Simulation summary

| Crystal | Symmetry | Case | Method | Substitutional energy [eV] |
|---|---|---|---|---|
| ordered Mg0.25Cd0.25Zn0.5S | P3m1, trigonal | point defect In_Cd, 1 of 4 replaced | r²SCAN | 1.31 |
| Ta2GaC MAX phase | - | point defect Bi_Ga, 1 of 8 replaced | r2SCAN+D3(BJ) | 2.26 |